Computed values

With HSE06, we obtain for ZrOSe [P213] (temperature: 300) a lattice thermal conductivity along c at 300 K by the Boltzmann equation in HSE06 of 8.42 W/(m K).